Calculated properties

formula & symmetry & case & method & remark & result \\
\hline
amorphous In-Ga-O with In:Ga = 1:5 & - & O atom (bonded to 1 In and 2 Ga; 3.19 Å from the defect) at an O vacancy holding one H (charge +1; as H on metal; the missing O was bonded to 1 In and 2 Ga; nearest metals Ga at 1.8 Å, In at 2.2 Å, Ga at 2.3 Å, Ga at 3.4 Å and Ga at 3.7 Å) & r2SCAN & not checked against measurements; a learned potential made the glass; without the cell's charged background, about 0.2 eV higher per unit of positive charge; with the core hole its sign may differ & initial-state O 1s core-level shift (CLS) from the mean O binding energy in the defect-free film 0.74 eV; O 1s binding energy shift without final-state effects, relative to the same atom in the absence of the defect 0.39 eV \\
a free-standing (100) film of 6 cation layers cut from antipolar orthorhombic (Pbca) HfO2 & - & indexed on a 10.0 × 5.2 × 5.0 Å cell, with 2 HF taken up on each face per 26 Å² cell & r2SCAN+rVV10 & not checked against measurements & interlayer spacing between cation layers 1 and 2 (numbered from the surface, averaged over both faces) 2.299 Å; interlayer spacing between cation layers 2 and 3 (numbered from the surface, averaged over both faces) 2.688 Å; interlayer spacing between cation layers 3 and 4 (numbered from the surface, averaged over both faces) 2.302 Å \\
the reaction CH2C(CH)CH2* → CH2C(C)CH2* + H* on Ru(10-11) & - & - & rev-vdW-DF2 & this method missed its lab check & reaction barrier measured from the adsorbed reactant 0.26 eV \\
tetragonal CaRh$_{2}$Ge$_{2}$ & I4/mmm & geometry optimized at the r²SCAN level & r2SCAN & - & resistivity–mean free path product for transport along a, constant-λ approximation 21.6 ×10⁻¹⁶ Ω m²; (ρ₀λ)_c, constant mean free path 14.3 ×10⁻¹⁶ Ω m²; ratio λ/⟨σ⟩ of mean free path to direction-averaged conductivity (constant λ) 18.5 ×10⁻¹⁶ Ω m² \\